Simulation summary

Q: What does a learned potential, harmonic, on a structure that the potential relaxed and DFT didn't give for YSbF₆ [Pm, #6]?
A: The lowest optical phonon at Γ (negative if imaginary) by a learned potential is 78 cm⁻¹, the highest phonon at Γ without the LO shift by a learned potential is 490 cm⁻¹, the lowest phonon among the waves that double the cell (negative if imaginary) by a learned potential is 49 cm⁻¹, the most imaginary phonon (negative, or 0 if there is none) by a learned potential is 0 cm⁻¹, the top of the phonon spectrum by a learned potential is 567 cm⁻¹ and the mean phonon frequency by a learned potential is 259 cm⁻¹.

Task: estimate the r2SCAN+rVV10 result for NaTlI (sodium thallium iodide) [P4/nmm, #129].
Answer: density 5.99 g/cm³, cohesive energy 2.44 eV/atom and states at Fermi level 0.21 per eV per atom